compound & case & functional & remark & result \\
\hline
cyclo[C(CH3)CCCHCH(O)]* + O* → cyclo[C(CH2)CCCHCH(O)]* + OH* on Ir(100) & - & rev-vdW-DF2 & not checked against measurements & ΔE_rxn (species adsorbed separately) -0.08 eV \\
the reaction CH3CH(CH3)NCH2* → CH3CH(CH3)NCH* + H* on Al-terminated NiAl(100) & - & r2SCAN+rVV10//rev-vdW-DF2 & not checked against measurements & ΔE_rxn (species adsorbed separately) -0.31 eV \\
N(CH3)2(a) → CH3NCH2(a) + H(a) on RuAl(110)-Al/Ru & - & RPBE//rev-vdW-DF2 & not checked against measurements & ΔE_rxn (species adsorbed separately) -0.59 eV \\
hydroxylated α-Al2O3(0001), with 15.3 bridging OH per nm² & reaction O-H* + Ga(NMe2)3 → O-Ga(NMe2)2* + HNMe2 (first ligand exchange), 1.37 nm² cell & r2SCAN+rVV10 & not checked against measurements; other bonds change too & overall reaction energy ΔE (isolated reactants → isolated products) -1.07 eV; energy change on going from infinitely separated reactants to surface-bound products, before any desorb -1.84 eV; desorption energy of the gas-phase product 0.77 eV \\